Within DFT (r2SCAN), WHfS4 (P-6m2) (on the lattice of WMoS4) is found to have a density of states within about 0.2 eV of the Fermi level of 0.132 states/eV per atom.